DFT results

Within r2SCAN+rVV10, the (023) trivanadium pentoxide surface (Cmcm) is found to have an E_surf of 1.05 J/m2.
the (010) Cs2MgCd2Te4 surface (Ibam) was studied in r2SCAN+rVV10, where its E_surf equals 0.32 J/m2.
Within r2SCAN+rVV10, the (201) Co2ZnGa4Ge surface (Cmm2) (ISPIN = 1) is found to have an E_surf of 1.20 J/m2.
Within r2SCAN, the (13-2) facet of CuGa2O2(PO4) (C2/m) is found to have an E_surf of 0.72 J/m2.
Within r2SCAN+rVV10, the (110) Hf4ReOs3 surface (Im-3m) is found to have an E_surf of 3.25 J/m2.
the (221) Ba2CuNbO6 surface (Fm-3m) was studied in r2SCAN, where its E_surf equals 1.15 J/m2.
Within r2SCAN, the (001) surface of γ-TiCu (P4/nmm) is found to have an E_surf of 2.02 J/m2.
the (001) Zn3AsTe2 surface (Cmc21) was studied in r2SCAN, where its E_surf equals 0.31 J/m2.
Within r2SCAN, the (10-10) surface of YAl3C3 (P63/mmc) is found to have an E_surf of 1.79 J/m2.
the (102) BiCdO2Br surface (Amm2) was studied in r2SCAN+D4, where its E_surf equals 0.57 J/m2.
the (116) Hf2Sb surface (I4/mmm) was studied in PBEsol, where its E_surf equals 1.55 J/m2.
Within r2SCAN+rVV10, the (010) HgCd2SeS2 surface (Cmc21) is found to have an E_surf of 0.42 J/m2.
the (001) Mg10Ni3O16 surface (C2/m) (ISPIN = 1) was studied in r2SCAN+U, where its E_surf equals 1.11 J/m2.
Within PBEsol, the (001) ZrIn surface (Cmcm) is found to have an E_surf of 1.38 J/m2.
The (001) surface of LaPd3Si (P4mm) was studied in PBEsol, where its E_surf equals 1.28 J/m2.
the (101) Cu6Au3Ge surface (P21/m) was studied in r2SCAN, where its E_surf equals 1.04 J/m2.
Within r2SCAN, the (025) Pb3Cd2S3F4 surface (C2) is found to have an E_surf of 0.40 J/m2.
Within PBEsol, the (011) lanthanum rhodate surface (Pnma) (remark: may be polar) is found to have an E_surf of 1.53 J/m2.
The (111) surface of Cs5RbPtTe2 (Amm2) was studied in r2SCAN+rVV10, where its E_surf equals 0.30 J/m2.
Within RPBE, the (112) surface of GaSn2Bi (I-42d) is found to have an E_surf of 0.28 J/m2.
the (11-1) LiCrF6 surface (R-3) was studied in r2SCAN+U, where its E_surf equals 0.18 J/m2.
The (310) surface of Ac3InN (Pm-3m) was studied in r2SCAN (remark: perhaps lowered by a distortion), where its E_surf equals 0.82 J/m2.
the (101) V2Mo2C3 surface (C2/m) was studied in r2SCAN, where its E_surf equals 2.02 J/m2.
the (110) Gd3GeO5N surface (Cmc21) was studied in r2SCAN, where its E_surf equals 1.11 J/m2.
Within r2SCAN, the (100) BaThPt4 surface (F-43m) (terminated at a different atomic plane) is found to have an E_surf of 1.24 J/m2.
The (0001) surface of NaSnTe (P-3m1) was studied in r2SCAN+rVV10, where its E_surf equals 0.17 J/m2.
The (100) surface of HfTa2Ir2CuInSn2 (Imm2) was studied in r2SCAN, where its E_surf equals 2.13 J/m2.
Within r2SCAN, the (111) RaNbO3 surface (Pm-3m) is found to have an E_surf of 1.40 J/m2.
The (110) surface of Ca7Ag24CuF48 (Cmm2) was studied in r2SCAN, where its E_surf equals 0.44 J/m2.
the (101) CaMgAl2Si2N6 surface (P21) was studied in r2SCAN, where its E_surf equals 1.71 J/m2.
the (111) CaLaN3 surface (Cm) was studied in r2SCAN, where its E_surf equals 0.68 J/m2.
The (11-20) surface of Cu6Hg3As4S12 (R3) was studied in r2SCAN (remark: may be polar), where its E_surf equals 0.33 J/m2.